DFT results

HSE06 predicts that BaVS3 (Cmc21) has a largest on-site spin moment of 1.072 μ_B.

r²SCAN+rVV10 gives a Ti_In center (site 1 of 4) in Al₃In₄PAs₆ (No. 160) (1 in 12) a substitution energy E_sub of 0.09 eV.

SevenNet-l3i5+D3(BJ) (machine-learned potential) predicts that SrPbScBiO6 (R3) has a formation enthalpy of -2.12 eV/atom.

rev-vdW-DF2 predicts that Se substituting for Sb (site 1 of 4) in In3AlAs2Sb2 (Cm) (1 in 8) (remark: doubtful: it includes the strain energy of another functional's geometry) has a substitution energy E_sub of -0.59 eV.

r²SCAN+SOC gives a Cu_Pt center in Al₃PtY₄ (No. 25) (1 in 4) an average DOS within approximately ±0.4 eV of the Fermi level of 0.775 states/eV per atom.

r²SCAN+rVV10 gives the CoRh₄V₄ (001) surface (No. 139) (7.3 Å film) an average DOS within approximately ±0.2 eV of the Fermi level of 1.288 states/eV per atom.

rMS-RPBEl gives TiZrMgO₅ (No. 12) a volume of 12.8 Å^3/atom.

r2SCAN predicts that a neutral Mg_Bi center in Bi₂AuMg₆ (No. 189) (27-atom cell) has an average DOS within approximately ±0.4 eV of the Fermi level of 0.260 states/eV per atom.

r2SCAN predicts that a neutral V_Zr center (site 2 of 2) in In₅TiZr₄ (No. 123) (40-atom cell, from the pure elements) has a defect formation energy of 1.39 eV.

r2SCAN gives the VTi₂C₂ (001) surface (No. 12) (22.1 Å film) an average DOS within approximately ±0.2 eV of the Fermi level of 0.607 states/eV per atom.

PET-OMat-S (machine-learned potential) predicts that an Ag_Ni center in Au₆NiMg (No. 123) (1 in 4) has a substitution energy E_sub of -0.56 eV.

TASK predicts that Al substituting for Zn (site 1 of 3) in Mg3Zn3S4Se2 (Cm) (16.7% Al) has a calculated largest gap near EF of 3.887 eV and a calculated highest occupied to lowest unoccupied eigenvalue gap of 0.000 eV.

HSE06 predicts that a Sr_K center in cubic perovskite TaKO₃ (25% Sr) has a calculated largest gap near EF of 3.710 eV and a calculated highest occupied to lowest unoccupied eigenvalue gap of 0.000 eV. When undoped TaKO3 (Pm-3m) is measured, the band gap is 3.42 eV.

r²SCAN+rVV10 gives P substituting for O in Li5AuO4 (C2/m) (1 in 16) a total spin magnetic moment of the cell of 1 μ_B and a largest on-site spin moment of 0.404 μ_B.

r2SCAN gives a neutral V_Ge center in Sr₃GeO₅ (No. 215) (36-atom cell, from the pure elements) a defect formation energy of 10.25 eV.

PET-MAD-S 1.6 (machine-learned potential) predicts that a neutral Au_Sb center in Ga₂Au₂Sb (No. 194) (30-atom cell, from the pure elements) has a defect formation energy of 0.07 eV.

r²SCAN+D3(BJ)-ATM predicts that Hf substituting for Sn in NiAs-type PtSn (P63/mmc) (1 in 16) has an average DOS within approximately ±0.4 eV of the Fermi level of 0.329 states/eV per atom.

PBEsol gives a neutral Mg-on-Ag antisite in Mg4La5Ag (P4/mmm) (40-atom cell) an average DOS within approximately ±0.4 eV of the Fermi level of 1.018 states/eV per atom.

r2SCAN predicts that the SnAg₅ (010) surface (No. 65) (12.1 Å film) has an average DOS within approximately ±0.2 eV of the Fermi level of 0.380 states/eV per atom.

SevenNet-l3i5 (machine-learned potential) gives Pu₄S₃OF₄ (No. 121) a maximum zone-centre vibrational frequency of the computational cell of 361.0 1/cm.

MACE-MPA-0 (machine-learned potential) gives the Sc₆Mg₂N (111) surface (No. 225) (20.9 Å film) a surface energy of 1.07 J m-2.

LDA gives the Sc₂SbTe (11-20) surface (No. 166) (6.2 Å film) an electron work function of 4.03 eV.

r2SCAN predicts that the (110) surface of Au2GaSb (I-42d) (6.4 Å film) (remark: doubtful: the cell's symmetry or starting geometry may have kept it from a lower structure) has an electron work function of 4.68 eV.

HSE06 gives a Mg_Na center in HfAg₃NaS₄ (No. 215) (1 in 4) a calculated largest gap near EF of 2.197 eV and a calculated highest occupied to lowest unoccupied eigenvalue gap of 0.000 eV.

r2SCAN gives an As_Nb center in Nb₂C (No. 164) (1 in 18) an a-axis lattice constant of 3.114 Å, a c-axis lattice parameter of 5.061 Å, a mean dopant-site bond length (CN = 3) of 2.614 Å and a change in average atomic volume of 0.423 %.

rev-vdW-DF2 predicts that Mo₂TaZrS₈ (No. 25) has an average DOS within approximately ±0.4 eV of the Fermi level of 0.534 states/eV per atom.

HSE06 gives an Ir_Li center (4-fold site) in Li₂O (No. 62) (1 in 32) an a-axis lattice constant of 5.301 Å, a cell length b of 3.121 Å, a c-axis lattice parameter of 5.893 Å and a change in average atomic volume of 7.561 %.

r²SCAN+rVV10 predicts that BaCaO2 (P4/mmm) (remark: doubtful: it includes the strain energy of another functional's geometry) has an energy of mixing ΔE_mix (reference states: BaO and CaO, both in space group Fm-3m) of 202.1 meV per atom.

PET-MAD-S 1.6 (machine-learned potential) gives ZnNbF6 (R-3) a G_Hill of 24.72 GPa, a Young's modulus E in the Hill approximation of 56.57 GPa, a stiffness matrix element C11 of 51.30 GPa, a stiffness matrix element C12 of -5.86 GPa, a stiffness matrix element C13 of 26.05 GPa and a stiffness matrix element C33 of 79.43 GPa.

r²SCAN+rVV10 gives Sc7Co2S2 (Imm2) a formation enthalpy of -0.93 eV/atom.

r²SCAN+SOC predicts that an Al_Ga center in GaSrSi (No. 187) (1 in 8) has an average DOS within approximately ±0.4 eV of the Fermi level of 0.336 states/eV per atom.

PBEsol predicts that the NbCuK₂Se₄ (010) surface (No. 70) (6.7 Å film) has a surface energy of 0.19 J m-2.